First-principles data

* Si (elemental silicon), (Vac_Si–C_Si) defect complex, charge +1, spin 1/2, about C3v symmetry, nucleus: Si with 4 Si at 2.35 to 2.38 Å, 3.4 Å from the atom with the most spin, mean of 3 alike: DD-PBE0 on HSE06 geometries (remark: sensitive to the k-mesh) N↑ − N↓ in the atom's Voronoi cell 0.045 electrons